SnGe2N4 (No. 74), +1.5% isotropic strain within the (001) plane by PET-MAD-S 1.6 (machine-learned potential) -> total energy per atom referenced to zero strain 5.336 meV per atom, half-trace of the in-plane stress tensor (compression negative) 5.074 GPa
ScGaN2 (No. 123), [100] axis strained uniaxially by -0.8% by PBEsol -> total energy per atom referenced to zero strain 0.833 meV per atom, uniaxial tensile stress (negative in compression) -3.091 GPa
CdMgZn2Te4 (No. 25), [010] axis strained uniaxially by +3% by MACE-MPA-0 (machine-learned potential) -> total energy per atom referenced to zero strain 3.681 meV per atom, uniaxial tensile stress (negative in compression) 1.177 GPa
Sr2RuSnO6 (No. 87), [100] axis strained uniaxially by -1.2% by MACE-MPA-0 (machine-learned potential) (remark: not the ground state) -> total energy per atom referenced to zero strain 0.890 meV per atom, uniaxial tensile stress (negative in compression) -1.810 GPa
NaLi2F3 (No. 139), [001] axis strained uniaxially by +2% by PBE -> total energy per atom referenced to zero strain 0.786 meV per atom, uniaxial tensile stress (negative in compression) 1.555 GPa
hexagonal-diamond Ge (No. 194), [11-20] axis strained uniaxially by -1.5% by Tersoff (force field) -> total energy per atom referenced to zero strain 2.320 meV per atom, uniaxial tensile stress (negative in compression) -2.167 GPa
Bi8Te9 (No. 166), +2.25% isotropic strain within the (0001) plane by PBE+D3(BJ) -> total energy per atom referenced to zero strain 6.389 meV per atom, half-trace of the in-plane stress tensor (compression negative) 1.326 GPa
CdHgSTe (No. 156), -0.8% isotropic strain within the (0001) plane by Stillinger-Weber (force field) -> total energy per atom referenced to zero strain 1.050 meV per atom, half-trace of the in-plane stress tensor (compression negative) -0.720 GPa
theta-Al2O3, [001] axis strained uniaxially by -1.2% by MACE-MPA-0 (machine-learned potential) -> total energy per atom referenced to zero strain 1.311 meV per atom, uniaxial tensile stress (negative in compression) -3.649 GPa
PtAgCuAl (No. 47), +1.6% strain along [010], no Poisson relaxation by EAM (force field) (remark: doubtful: it relaxed to a cell whose proportions differ from the given one's by over 8%) -> total energy per atom referenced to zero strain 2.079 meV per atom, uniaxial tensile stress (negative in compression) 2.726 GPa
Ti3Sn (Cmcm), +2% uniaxial strain along [010] by PET-OMat-S (machine-learned potential) -> total energy per atom referenced to zero strain 2.110 meV per atom, uniaxial tensile stress (negative in compression) 1.944 GPa
Co3PdSi4 (No. 146), -1% isotropic strain within the (10-10) plane by GFN1-xTB (tight binding) -> total energy per atom referenced to zero strain 1.729 meV per atom, half-trace of the in-plane stress tensor (compression negative) -2.284 GPa
LaYAl2O6 (No. 155), +3.6% [1-100]/[0001] shear strain by MACE-MPA-0+D3(BJ) (machine-learned potential) -> total energy per atom referenced to zero strain 3.489 meV per atom, τ_shear 3.518 GPa
Ba2LaTaO6 (No. 12), -2% isotropic strain within the (001) plane by PBEsol -> total energy per atom referenced to zero strain 7.233 meV per atom, half-trace of the in-plane stress tensor (compression negative) -3.591 GPa
KLaSn2O6 (No. 123), +1.5% equibiaxial strain in (001), other strain components zero by MACE-MPA-0 (machine-learned potential) -> total energy per atom referenced to zero strain 6.276 meV per atom, half-trace of the in-plane stress tensor (compression negative) 4.646 GPa
Ti4H5 (P-42m), -3% biaxial strain in the (001) plane by CHGNet 0.3.0 (machine-learned potential) -> total energy per atom referenced to zero strain 3.027 meV per atom, half-trace of the in-plane stress tensor (compression negative) -1.897 GPa
Al4Se3S (P3m1), +3% biaxial strain in the (0001) plane, other dimensions held by MACE-MPA-0+D3(BJ) (machine-learned potential) -> total energy per atom referenced to zero strain 14.61 meV per atom, half-trace of the in-plane stress tensor (compression negative) 2.897 GPa
Al4PAs3 (R3m), -3% biaxial strain in the (0001) plane by PBEsol -> total energy per atom referenced to zero strain 22.64 meV per atom, half-trace of the in-plane stress tensor (compression negative) -5.494 GPa
MgZn3O4 (No. 156), [0001] axis strained uniaxially by -3% by PBEsol -> total energy per atom referenced to zero strain 4.107 meV per atom, uniaxial tensile stress (negative in compression) -3.295 GPa
kappa-Fe3AlC (No. 221), -2.25% equibiaxial strain in (110), other strain components zero by PBEsol (remark: doubtful) -> total energy per atom referenced to zero strain 13.78 meV per atom
Cd2PCl (No. 160), +1.6% isotropic strain within the (0001) plane by PET-OMat-S (machine-learned potential) -> total energy per atom referenced to zero strain 4.181 meV per atom, half-trace of the in-plane stress tensor (compression negative) 1.365 GPa
Pb4SSe3 (No. 139), +2.25% strain along [001], no Poisson relaxation by PET-OMAD-S (machine-learned potential) -> total energy per atom referenced to zero strain 4.945 meV per atom, uniaxial tensile stress (negative in compression) 2.422 GPa
TaGeSi (No. 107), +1.5% isotropic strain within the (001) plane by PET-OMAD-S (machine-learned potential) -> total energy per atom referenced to zero strain 6.432 meV per atom, half-trace of the in-plane stress tensor (compression negative) 4.423 GPa
Pb6PAs3 (No. 166), +0.5% isotropic strain within the (0001) plane by PBE -> total energy per atom referenced to zero strain 0.178 meV per atom, half-trace of the in-plane stress tensor (compression negative) 0.192 GPa